Simulation summary

At the r²SCAN with a full core hole level, an O atom (neighbours Ga at 1.97 Å (which has 5 O), Zn at 2.11 Å (5 O), In at 2.16 Å (5 O), In at 2.33 Å (4 O); 3.54 Å from the defect) at an O vacancy (charge 0; the missing O was bonded to 2 In, 1 Ga and 1 Zn; nearest metals In at 1.9 Å, Zn at 2.0 Å, Ga at 2.0 Å, In at 2.1 Å and Zn at 3.3 Å) in InGaZnO₄ in the amorphous phase (remark: such values missed their lab check; a learned potential made the glass) shows a change in oxygen K-edge X-ray absorption onset energy from that of the same atom without the defect of -0.10 eV and a shift of the intensity-weighted mean energy of the O K-edge absorption vs. the same atom with the defect absent of -0.14 eV.